DFT results

Crystal & Space group & Case & Theory & Remark & Result \\
\hline
PdAl & P2$_{1}$3, no. 198 & relaxed using the r2SCAN functional & LAK + Boltzmann transport with a constant mean free path & not checked against measurements & transverse ordinary magnetoresistance Δρ/ρ$_{0}$ (three-axis mean, B × mean free path = 100 T·nm) 1.7 %; transverse ordinary magnetoresistance Δρ/ρ$_{0}$ (three-axis mean, B × mean free path = 1000 T·nm) 63 %; orbital magnetoresistance with field parallel to current (average of three axes, B times mean free path = 100 T nm) 0.62 %; orbital magnetoresistance with field parallel to current (average of three axes, B times mean free path = 1000 T nm) 15 % \\
isolated Ru adatom on Ru(0001) with in-surface Cu at a concentration of 1/4 ML & - & - & r2SCAN+rVV10 & not checked against measurements; the slab's magnetism may be an artefact; the added element's arrangement is assumed & E$_{a}$ for hopping along the fast-diffusion direction 1.074 eV \\
splitting of the silicon–fluorine bond of Si(SiH$_{3}$)$_{3}$–F (a cluster mimicking silicon etched with a halogen) by OH⁻ in water & - & microsolvated by 3 extra waters, 1 mol/L etchant, associative route & ωB97M-V/C-PCM//B3LYP-D4 & this method missed its lab check & G(reactant complex) − G(separated reactants) at 25 °C 19.2 kJ/mol; G(adduct intermediate) − G(separated reactants) at 25 °C -22.3 kJ/mol; Gibbs free energy of TS2 (Si–F bond cleavage) relative to the separated reactants at 25 °C -11.3 kJ/mol; free energy of the product complex with respect to the isolated reactants at 25 °C -33.9 kJ/mol \\
electron-induced dipolar dissociation of gaseous ReOCl into Cl⁻ and ReO⁺ & - & - & B2GP-PLYP-D3(BJ)//ωB97X-D3(BJ) & not checked against measurements; a ground state's spin is unsure & thermochemical threshold E$_{th}$(0 K) 10.07 eV \\